Simulation summary

Task: estimate the r2SCAN result for Li on Zn's site next to N on O's site in InGaZnO4 (P2/m) (Ga and Zn ordered in rows, charge +3, C1 symmetry, local vibrational mode: the 2nd highest of 3 found about its light atoms, an asymmetric O-N-O stretch) (remark: further local modes may be missing).
Answer: fraction of the mode's kinetic energy localized on the defect's N atom 0.59, fractional contribution to the kinetic energy of the mode from one oxygen atom located 1.40 Å from the defect nitrogen 0.20, fractional contribution to the kinetic energy of the mode from one oxygen atom located 1.33 Å from the defect nitrogen 0.11 and fraction of the mode's kinetic energy localized on the defect's Li atom 0.03

Q: What does r2SCAN give for N_i-N_i in gallium mononitride (charge +2, Cs symmetry, local vibrational mode: the 8th highest of 8 found about its light atoms, in a phonon gap) (remark: the defect has a further local mode, which wasn't calculated)?
A: The kinetic energy distribution (KED) fraction for one gallium atom 1.93 Å from the defect's nitrogen is 0.02 and the inclination to the c axis of the motion of one atom of the defect's nitrogen pair is 76 deg.

Q: What does r2SCAN give for N_Te-H_i in zinc telluride (charge 0, C3v symmetry, local vibrational mode: the 5th highest of 5, mostly of atoms other than the defect's H and N, in a phonon gap)?
A: The mode KE fraction on one Zn at 2.00 Å from defect N (max. of 3 values) is 0.15, the 2nd largest fractional contribution to the mode kinetic energy among the 3 Zn neighbours 2.00 Å away from the N of the defect is 0.14, the fraction of the mode's kinetic energy on a Zn atom 2.00 Å from the defect's N atom (3rd largest fraction among 3 such atoms) is 0.14, the squared amplitude of the normalised mass-weighted eigenvector on a nearby Te atom (highest value among 3 such atoms) is 0.10, the fractional contribution of a nearby tellurium atom to the kinetic energy of the mode (2nd highest of 3 such contributions) is 0.10 and the modal KE fraction (nearby Te, 3rd highest value of 3) is 0.10.

Task: estimate the r2SCAN result for P_In-Si_In in indium monophosphide (charge +1, Cs symmetry, local vibrational mode: the 9th highest of 10 found about its light atoms, in a phonon gap) (remark: the defect has a further local mode, which wasn't calculated; further local modes may be missing).
Answer: normalised kinetic energy distribution (KED) weight of the In atom contributing less to the mode out of 2 nearby 0.03 and angle between ⟨110⟩ and the displacement of the defect Si atom 13 deg